{"formula": "MgCdGe", "sg": "F-43m", "case": "+1.5% uniaxial strain along [111]", "xc": "HISS", "remark": "doubtful: the gap is so narrow that the bands may be crossed or inverted", "computed E_g^dir [eV]": 0.671}
{"formula": "AlNi2Mg", "sg": "#225", "xc": "r²SCAN", "volume per atom [Å3/atom]": 12.5}
{"formula": "GaAgSc", "sg": "#189", "xc": "PET-OMat-S (machine-learned potential)", "remark": "without LO-TO splitting", "highest Γ-point phonon frequency [cm-1]": 206}
{"formula": "HfIr2Cu", "sg": "P4/mmm", "xc": "PET-MAD-S 1.6 (machine-learned potential)", "lowest optical phonon frequency at Γ (imaginary shown as negative) [cm-1]": 95.48}
{"formula": "Cu3NO3Se", "sg": "#161", "xc": "HSE", "computed E_g^dir [eV]": 1.841}
{"formula": "Ag3AsO3", "sg": "#161", "xc": "DFT-LDA", "volume per atom [Å3/atom]": 13.3}
{"formula": "TeBiCl", "sg": "#156", "xc": "MACE-MPA-0+D3(BJ) (machine-learned potential)", "c44 [GPa]": 10.03, "ν_VRH": 0.288}
{"formula": "HfZr2S3Se3", "sg": "Cm", "case": "+0.8% biaxial strain in the (001) plane", "xc": "r2SCAN+D3(BJ)", "remark": "doubtful", "CBM effective mass [mₑ]": 0.67}
{"formula": "VGaMg2O6", "sg": "#146", "case": "in the Mg2InVO6 lattice", "xc": "GGA-PBEsol", "computed E_gap [eV]": 2.02}
{"formula": "ZnHgSeTe", "sg": "#31", "xc": "GGA-PBEsol", "volume per atom [Å3/atom]": 28.0}
{"formula": "NbSiC2", "sg": "#186", "xc": "PET-OMAD-S (machine-learned potential)", "lowest optical phonon frequency at Γ (imaginary shown as negative) [cm-1]": 78.97}
{"formula": "Ir2Pd3RuSi3", "sg": "#46", "xc": "PET-OMat-S (machine-learned potential)", "highest Gamma-point phonon wavenumber of the calculated cell [cm-1]": 400.0, "energy relative to the Amm2 ordering [meV/atom]": 2.078}
{"formula": "Hf3ZrSb4O2", "sg": "Amm2", "xc": "MACE-MPA-0 (machine-learned potential)", "formation energy from the elements [eV atom⁻¹]": -1.03}
{"formula": "SnHfO4", "sg": "#115", "case": "at 12 GPa", "xc": "r²SCAN", "CBM effective mass [mₑ]": 0.33}
{"formula": "C4F6", "sg": "#166", "case": "+3% equibiaxial strain in (0001)", "xc": "rVV10", "strain energy per atom [meV/atom]": 1.415, "⟨σ_∥⟩ (tension positive) [GPa]": 0.496}
{"formula": "Ag3Ti4", "sg": "#139", "xc": "MACE-MPA-0 (machine-learned potential)", "formation energy from the elements [eV atom⁻¹]": -0.07}
{"formula": "Sc4Si3GeO14", "sg": "R-3m", "xc": "GGA-PBEsol", "strong optical absorption onset E_onset at 10 μm⁻¹ [eV]": 4.693, "reflectance at 589 nm [%]": 14.28, "index of refraction n for 589 nm light": 2.215, "absorption index k at 589 nm": 0.000, "index of refraction n for 193 nm light": 2.521, "absorption index k at 193 nm": 1.158}
{"formula": "VZr3Se8", "sg": "#166", "xc": "rVV10", "N(E) within ~0.4 eV of E_F [states/eV per atom]": 0.402, "near-E_F spin polarization [%]": 65.34, "arithmetic mean of the Voigt and Reuss shear moduli [GPa]": 12.64, "isotropic Young's modulus in the Voigt–Reuss–Hill (VRH) scheme [GPa]": 33.74, "c11 [GPa]": 93.94, "c12 [GPa]": 24.83}
{"formula": "CS2", "sg": "#60", "xc": "DFT-LDA", "formation energy from the elements [eV atom⁻¹]": 0.35}
{"formula": "SnS2", "sg": "#227", "case": "at 3 GPa", "expt.": "SnS2 (CdI2 type, P-3m1) at ambient pressure: smallest direct gap = 2.88 eV (single crystal, forbidden direct transitions, optical absorption)", "xc": "HSE", "computed E_g^dir [eV]": 2.219, "harmonic average of the effective mass of holes over crystal directions [mₑ]": 0.725}
{"formula": "RuCo4Cu3", "sg": "#8", "case": "in the Rh3Co4Ru lattice", "xc": "HSEsol", "computed E_gap [eV]": 0.00}
{"formula": "PbIrBa", "sg": "#129", "xc": "r²SCAN", "D_calc [g cm⁻³]": 10.03, "avg. NN distance r_NN [Å]": 2.986, "cell length a [Å]": 4.665, "lattice constant c [Å]": 8.167, "average of the 4 shortest interatomic distances from the Pb site [Å]": 2.778}
{"formula": "PNO2Br6", "sg": "C2/m", "xc": "rev-vdW-DF2", "remark": "doubtful: the gap is so narrow that the bands may be inverted", "harmonic average of the effective mass of holes over crystal directions [mₑ]": 1.759}
{"formula": "YPd5Al2", "sg": "I4/mmm", "xc": "BEEF-vdW", "volume per atom [Å3/atom]": 16.4}
{"formula": "C3S8", "sg": "#2", "case": "at 1.5 GPa", "xc": "PET-OMat-S+D3(BJ) (machine-learned potential)", "lowest optical phonon frequency at Γ (imaginary shown as negative) [cm-1]": 43.36}
{"formula": "Sc2BiS", "sg": "R-3m", "xc": "WC", "N(E) within ~0.2 eV of E_F [states/eV per atom]": 0.541, "average Fermi velocity [10⁵ m/s]": 4.260}
{"formula": "Ni6LuSe8", "sg": "#225", "case": "in the LuCu6Se8 lattice", "xc": "BLYP", "N(E) within ~0.4 eV of E_F [states/eV per atom]": 1.011}
{"formula": "AuPd2In2", "sg": "I4mm", "case": "on the lattice of AuCu2In2", "xc": "PBEsol+DMFT", "computed E_gap [eV]": 0.00}
{"formula": "Al8Mo", "sg": "#139", "xc": "optB86b-vdW", "N(E) within ~0.2 eV of E_F [states/eV per atom]": 0.501}
{"formula": "Al2Ir2Fe2NiTi", "sg": "#115", "xc": "mBEEF", "remark": "not the ground state", "computed E_gap [eV]": 0.00}
{"formula": "CoTaTe2", "sg": "#14", "case": "at 6 GPa", "xc": "DFT-LDA", "N(E) within ~0.4 eV of E_F [states/eV per atom]": 0.732}
{"formula": "GaCo4Ru3", "sg": "#123", "xc": "MACE-MPA-0 (machine-learned potential)", "c44 [GPa]": 115.2, "ν_VRH": 0.294, "longitudinal sound speed in the polycrystalline material [km/s]": 5.883, "speed of sound (shear waves, polycrystal) [km/s]": 3.178, "Debye temperature from elastic constants [K]": 455.6}